Hf2NiAl3 (space group P6_3/mmc), neutral Al antisite on the Ni site (Al(Ni)), 36-atom cell, from the pure elements by MACE-MPA-0 (machine-learned potential) → formation energy 0.49 eV
NbMnAu2 (space group P4/mmm), neutral B in an interstitial position (B(i)), 32-atom cell, from the pure elements by HSE06 (remark: doubtful: it includes the strain energy of another functional's geometry) → formation energy 2.75 eV
NiCu5Al2 (space group P4/mmm), neutral Cu antisite on the Al site (Cu(Al)) (next to 8 Cu and 4 Ni), 32-atom cell, from the pure elements by r2SCAN → formation energy 1.25 eV
V3Mo5N8 (space group P2/m), neutral Mo vacancy (Vac(Mo)) (site 1 of 4), 32-atom cell, from the pure elements by optB88-vdW (remark: doubtful: it includes the strain energy of another functional's geometry) → formation energy 2.68 eV
In3GeO6 (space group Cmc2_1), neutral O vacancy (V(O)) (site 1 of 4), 40-atom cell, from the pure elements by r2SCAN → formation energy 2.87 eV
InB5P3As3 (space group Cm), neutral In antisite on the As site (In(As)) (next to 2 B), 36-atom cell, from the pure elements by r2SCAN → formation energy 0.95 eV
InGaBAs3 (space group P1), neutral In antisite on the Ga site (In(Ga)) (site 1 of 2), 24-atom cell, from the pure elements by rev-vdW-DF2 (remark: doubtful: it includes the strain energy of another functional's geometry) → formation energy 0.45 eV
HfTi5N4 (space group P-1), neutral Ti vacancy (V(Ti)) (site 2 of 3), 30-atom cell, from the pure elements by PET-OMat-S (machine-learned potential) → formation energy 2.78 eV
La2CuMn3Ge4 (space group P-4m2), neutral Ge antisite on the Mn site (Ge(Mn)) (site 3 of 3), 30-atom cell, from the pure elements by PBEsol → formation energy 0.13 eV
Nb5W (space group Cmmm), neutral Nb vacancy (V(Nb)) (next to 4 Nb and 4 W), 24-atom cell, W-rich by OFR2 (remark: doubtful: it includes the strain energy of another functional's geometry) → formation energy 3.79 eV
AgRhF4 (space group P21/c), neutral Rh vacancy, 24-atom cell, from the pure elements by r2SCAN → formation energy 3.46 eV
CsRbHgSn (space group Amm2), neutral Hg self-interstitial (Hg(i)), 32-atom cell, from the pure elements by LDA (remark: doubtful: it includes the strain energy of another functional's geometry) → formation energy 0.06 eV
BaSc2HfO6 (space group Pmc2_1), neutral Sc vacancy (V(Sc)), 40-atom cell, from the pure elements by HSE06 (remark: doubtful: it includes the strain energy of another functional's geometry) → formation energy 13.02 eV
Mg3Cd5Se8 (space group Pm), neutral Se vacancy (site 4 of 6), 32-atom cell, from the pure elements by LAK (remark: doubtful: it includes the strain energy of another functional's geometry) → formation energy 3.27 eV
Ba5GaSi2 (space group I4/mcm), neutral Si interstitial, 32-atom cell, from the pure elements by r²SCAN+SOC (remark: doubtful: it includes the strain energy of another functional's geometry) → formation energy 0.18 eV
Mg2Ru2P (space group C2/m), neutral O in an interstitial position (O(i)), 30-atom cell, from the pure elements by HSE06 (remark: doubtful: it includes the strain energy of another functional's geometry) → formation energy -2.11 eV
W3MoMn8 (space group P3m1), neutral W antisite on the Mn site (W(Mn)) (site 4 of 4), 36-atom cell, from the pure elements by PBEsol → formation energy 1.24 eV
LiLuS2 (space group R-3m), neutral S vacancy (V(S)), 28-atom cell, from the pure elements by r2SCAN → formation energy 5.14 eV
AgSn4 (space group C2/m), neutral Sn vacancy, 30-atom cell, Sn-rich by SCAN+rVV10 (remark: doubtful: it includes the strain energy of another functional's geometry) → formation energy 0.33 eV
Mo3S3Se2Te (space group P1), neutral S vacancy (V(S)) (site 2 of 3), 36-atom cell, from the pure elements by r²SCAN+D3(BJ) → formation energy 3.32 eV
TaNb3VN5 (space group P3m1), neutral Nb vacancy (Vac(Nb)) (site 1 of 3), 40-atom cell, from the pure elements by PET-OMAD-S (machine-learned potential) → formation energy 3.16 eV
CaPtAuAl2 (space group P4/nmm), neutral Ca antisite on the Au site (Ca(Au)), 30-atom cell, from the pure elements by PET-OMAD-S (machine-learned potential) → formation energy 1.54 eV
MgRh3B (space group Amm2), neutral B self-interstitial (B(i)), 30-atom cell, from the pure elements by r²SCAN+SOC (remark: doubtful: it includes the strain energy of another functional's geometry) → formation energy -0.07 eV
Pt2Pd4B (space group Fddd), neutral Pt vacancy (V(Pt)), 28-atom cell, from the pure elements by PBEsol → formation energy 1.46 eV